{"formula": "monoclinic Pb2SiGe3", "sg": "Cm", "case": "at 6 GPa", "xc": "DFT-LDA", "cell volume per atom [Å³/atom]": 23.8}
{"formula": "tetragonal CsNaMg2As2", "sg": "P4mm", "xc": "r2SCAN meta-GGA", "ρ_calc [g/cm³]": 3.360, "avg. NN distance rNN [Å]": 2.939, "lattice parameter a [Å]": 4.479, "unit-cell edge length c [Å]": 8.729, "average distance from the Cs site to its 13 nearest neighbors [Å]": 4.019}
{"formula": "tetragonal CaFe2Al3", "sg": "P4/mmm", "xc": "HISS", "net magnetization [Bohr magnetons per atom]": 0.89}
{"formula": "orthorhombic Hf2ZnGa5", "sg": "Cmmm", "xc": "r2SCAN meta-GGA", "cell volume per atom [Å³/atom]": 16.8}